DFT results

With r2SCAN+rVV10, we obtain for Fm-3m Cu(100) on P42/nmc HfO2(001) a minimum interfacial distance of 1.98 Å and an interface dipole Δ of 0.287 eV.